With DFT (r2SCAN), we obtain for Sr3Au2Al2O5 (I213) a bulk modulus B0 of 83 GPa.

With DFT (r2SCAN), we obtain for triclinic Th4LuLa2N7 (P1) a bulk modulus B0 of 162 GPa.

Calculations on triclinic Ga3OCl4 (P-1) with r2SCAN+rVV10 yield a bulk modulus B0 of 17 GPa.

Calculations on rhombohedral Sn6Tl6ZnRb6 (R-3) with DFT (r2SCAN) yield a bulk modulus B0 of 16 GPa.